La2BiAs (space group P4/mmm); PBEsol+D3; volume 31.3 Å³ per atom